Simulation summary

Calculations on Co2Pt in I4/mmm with hybrid DFT (HSE06) yield an electronic DOS in a window of about ±0.2 eV centered on the Fermi energy of 0.360 states/eV per atom, a spin polarization near EF of -39.71 % and a maximum spin magnetic moment on a single atom of 2.127 Bohr magnetons.

Calculations on the (11-20) surface of AuSnAs in P3m1 (9.8 Å film) with BEEF-vdW yield an electronic DOS in a window of about ±0.2 eV centered on the Fermi energy of 0.565 states/eV per atom.

Calculations on the (110) face of Mn3Co2 in C2/m (d_slab = 8.8 Å) with SG4 (remark: doubtful) yield an electronic DOS in a window of about ±0.2 eV centered on the Fermi energy of 1.677 states/eV per atom.

Calculations on ScZrTi2P2 in I4mm with DFT (r2SCAN) yield an electronic DOS in a window of about ±0.2 eV centered on the Fermi energy of 0.673 states/eV per atom.

Calculations on the (100) face of TiRhPtAu in I-4m2 (d_slab = 7.9 Å) with hybrid DFT (HSE06) yield an electronic DOS in a window of about ±0.2 eV centered on the Fermi energy of 0.399 states/eV per atom.

With HISS, we obtain for the (001) face of HfCo4Ge6 in I-42m (d_slab = 12.8 Å) an electronic DOS in a window of about ±0.2 eV centered on the Fermi energy of 0.282 states/eV per atom.

Calculations on the (110) face of LaIr2Al3 in Cmcm (d_slab = 12.3 Å) with DFT (r2SCAN) yield an electronic DOS in a window of about ±0.2 eV centered on the Fermi energy of 0.512 states/eV per atom.

With rev-vdW-DF2, we obtain for the (100) face of ZrCuSi2 in P4/nmm (d_slab = 5.5 Å) an electronic DOS in a window of about ±0.2 eV centered on the Fermi energy of 0.537 states/eV per atom.